When one impact of a neutral 50 eV Ar atom on SiO2 (amorphous, 1.4 free OH/nm²) (incident at 30° from the normal, on a line that passes 1.84 Å from O 1.0 Å below the top and 1.53 Å from O 2.8 Å below the top, slab at 0 K) is calculated with r²SCAN molecular dynamics (remark: one trajectory, not a mean; a learned potential made the glass), the closest approach d_min of the incident particle to any H atom is 2.70 angstrom, the closest approach d_min of the incident particle to any O atom is 1.63 angstrom, the closest approach d_min of the incident particle to any Si atom is 1.83 angstrom, the maximum E_recoil over all O atoms of the slab is 8.62 eV, the maximum E_recoil over all Si atoms of the slab is 1.63 eV and the maximum E_recoil over all H atoms of the slab is 0.17 eV. We ran r²SCAN molecular dynamics on one impact of a neutral 25 eV Ar atom on Si(100)-(2×1), with one H on each dimer atom (incident along the normal, aimed at a point 0.1 Å from the middle of the widest gap between the top atoms, on a line that passes 1.91 Å from Si 1.2 Å below the top and 0.15 Å from Si 2.5 Å below the top, slab at 0 K) (remark: one trajectory, not a mean) and found that its closest approach d_min of the incident particle to any H atom is 2.74 angstrom, its closest approach d_min of the incident particle to any Si atom is 1.60 angstrom, its maximum E_recoil over all Si atoms of the slab is 12.08 eV and its maximum E_recoil over all H atoms of the slab is 0.16 eV.